Computed values

r2SCAN+D4+SOC run on Ag-Cu-Al compound Ag₄CuAl₃ in P2/m, (110)-oriented surface, t_film = 12.3 Å finished: density of states within about 0.2 eV of the Fermi level = 0.286 states/eV per atom